Calculations on a 2D sheet of ZrTe$_{2}$I$_{2}$ with PBEsol yield a conduction band minimum below the vacuum level of 4.34 eV. With WC, we obtain for a sheet of WSSe (+1.5% uniaxial strain along a shortest lattice vector, other dimensions held) (remark: doubtful) a conduction band minimum below the vacuum level of 3.30 eV. Calculations on a sheet of WSe2 (+1% biaxial strain in its plane) with PBEsol yield a conduction band minimum below the vacuum level of 3.63 eV. With HSE06@PBE, we obtain for a 2D sheet of NbReS$_{4}$ a conduction band minimum below the vacuum level of 4.12 eV. Calculations on a 2D sheet of SnSSe with PBE+D3(BJ) yield a conduction band minimum below the vacuum level of 5.28 eV. With PBEsol, we obtain for a 2D sheet of ordered SnS$_{0.5}$Se$_{0.5}$ (uniaxial strain ε$_{yy}$ = +1.6%, y in-plane and ⊥ shortest lattice vector) a conduction band minimum below the vacuum level of 3.55 eV. Calculations on a 2D sheet of GeSb$_{2}$Se$_{2}$Te$_{2}$ (biaxially strained in plane by +2.4%) with HSEsol (remark: doubtful) yield a conduction band minimum below the vacuum level of 4.24 eV. Calculations on a 2D sheet of SiPH$_{6}$F with PBEsol (remark: doubtful) yield a conduction band minimum below the vacuum level of 2.36 eV. With HSE06@PBE, we obtain for a 2D sheet of InS a conduction band minimum below the vacuum level of 3.51 eV. With PBE, we obtain for a sheet of GeS (remark: doubtful) a conduction band minimum below the vacuum level of 4.07 eV. With PBE, we obtain for a 2D sheet of AlN a conduction band minimum below the vacuum level of 2.42 eV. With WC, we obtain for a 2D sheet of BiIn$_{3}$Se$_{3}$Te$_{3}$ (remark: doubtful) a conduction band minimum below the vacuum level of 5.30 eV. With r2SCAN, we obtain for a 2D sheet of ordered W$_{0.5}$Mo$_{0.5}$Se$_{2}$ a conduction band minimum below the vacuum level of 3.74 eV. Calculations on a 2D sheet of Sn$_{3}$S$_{2}$Se$_{4}$ with PBEsol (remark: doubtful) yield a conduction band minimum below the vacuum level of 5.31 eV. Calculations on a 2D sheet of W$_{2}$MoS$_{4}$Se$_{2}$ (biaxially strained in plane by +4%) with HSE06@PBE (remark: doubtful) yield a conduction band minimum below the vacuum level of 4.30 eV. Calculations on a 2D sheet of Sn$_{3}$ZnO$_{4}$ (biaxially strained in plane by +4.5%) with revPBE+D3(BJ) (remark: doubtful) yield a conduction band minimum below the vacuum level of 2.61 eV. Calculations on a 2D sheet of Bi$_{2}$Ga$_{2}$As$_{3}$Br$_{3}$ with LDA (remark: doubtful) yield a conduction band minimum below the vacuum level of 4.90 eV. Calculations on a 2D sheet of Mg$_{2}$SnSe$_{6}$O with r²SCAN+D3(BJ) (remark: doubtful) yield a conduction band minimum below the vacuum level of 4.61 eV. With HSE06@PBE, we obtain for a 2D sheet of Ge$_{3}$Si$_{3}$P$_{4}$As$_{2}$ (remark: doubtful) a conduction band minimum below the vacuum level of 3.57 eV. With PBE+D3, we obtain for a 2D sheet of AsP (biaxially strained in plane by -0.75%) a conduction band minimum below the vacuum level of 3.94 eV. With PBE, we obtain for a sheet of TiSeTe (on the lattice of ZrSeTe) a conduction band minimum below the vacuum level of 4.95 eV. With r2SCAN, we obtain for a 2D sheet of GeSb$_{2}$Se$_{4}$ (remark: doubtful) a conduction band minimum below the vacuum level of 4.67 eV. With PBE, we obtain for a 2D sheet of PtSe$_{2}$ (biaxially strained in plane by +1%) a conduction band minimum below the vacuum level of 4.40 eV. Calculations on a 2D sheet of Li$_{3}$Ga$_{2}$FeS$_{6}$ with r²SCAN+rVV10 (remark: not the ground state) yield a conduction band minimum below the vacuum level of 5.85 eV.